Computed values

Q: What does r²SCAN molecular dynamics give for the recoil ejection of AlCl2 from the surface of initially bare Al(100), then modified (added Cl: 18.9 per nm²) (kick along the outward normal to the group AlCl2 as a whole, which has 2 Al-Cl bonds to the surface and whose Al lies 1.30 Å below the highest atom, 1.27 nm² cell at 0 K, one trajectory after a recoil of 2.353 eV) (remark: may be off, as the trajectory didn't conserve energy well)?
A: The angle of its flight from the normal (as the AlCl3 comes clear) is 45 degrees, the kinetic energy of its lateral motion (as the AlCl3 comes clear) is 0.09 eV, the kinetic energy of its rotation and vibration (as the AlCl3 comes clear) is 0.08 eV, the kinetic energy of the slab (as the AlCl3 comes clear) is 1.20 eV and the largest displacement in the slab (as the AlCl3 comes clear) is 2.51 Å.

Task: estimate the r²SCAN molecular dynamics result for the recoil ejection of HfS from the surface of initially bare monoclinic HfO2(-111), then modified (O replaced by S: 5.3 per nm²) (kick along the outward normal to the group HfS as a whole with ligands that it shared with its neighbours, which has 3 Hf-O, 2 Hf-S and 1 S-Hf bonds to the surface and whose Hf lies 1.44 Å below the highest atom, 1.31 nm² cell at 0 K, one trajectory after a recoil of 19.02 eV) (remark: may be off, as the trajectory didn't conserve energy well).
Answer: angle of its flight from the normal (as the HfS2 comes clear) 39 degrees, kinetic energy of its lateral motion (as the HfS2 comes clear) 0.46 eV, kinetic energy of its rotation and vibration (as the HfS2 comes clear) 0.82 eV, kinetic energy of the slab (as the HfS2 comes clear) 2.98 eV and largest displacement in the slab (as the HfS2 comes clear) 1.20 Å

Q: What does r²SCAN molecular dynamics give for the recoil ejection of SiF(OH) from the surface of reconstructed amorphous SiO2 with free OH, plus 0.7 HF per nm² (individual trajectory after a 18.65 eV surface-normal kick toward the vacuum on SiF(OH) as a whole, linked to the slab by 2 Si–O bonds, its Si located 1.39 Å below the uppermost atom, 1.45 nm² cell at 0 K) (remark: a learned potential made the glass)?
A: The angle of its flight from the normal (as the SiFO(OH) comes clear) is 38 degrees, the kinetic energy of its lateral motion (as the SiFO(OH) comes clear) is 0.43 eV, the kinetic energy of its rotation and vibration (as the SiFO(OH) comes clear) is 2.18 eV, the kinetic energy of the slab (as the SiFO(OH) comes clear) is 1.95 eV and the largest displacement in the slab (as the SiFO(OH) comes clear) is 1.47 Å.

Task: estimate the r²SCAN molecular dynamics result for the recoil ejection of Cu from the surface of surface obtained by adding 27.3 H atoms per nm² to bare Cu(111) (Cu given 6.027 eV along the outward surface normal, 9 Cu-Cu and 4 Cu-H bonds to the rest of the surface, Δz = 0.98 Å below the highest atom, 0.66 nm² cell, 0 K, single run) (remark: may be off, as the trajectory didn't conserve energy well).
Answer: angle of its flight from the normal (as the CuH comes clear) 30 degrees, kinetic energy of its lateral motion (as the CuH comes clear) 0.19 eV, kinetic energy of its rotation and vibration (as the CuH comes clear) 0.07 eV, kinetic energy of the slab (as the CuH comes clear) 0.87 eV and largest displacement in the slab (as the CuH comes clear) 2.01 Å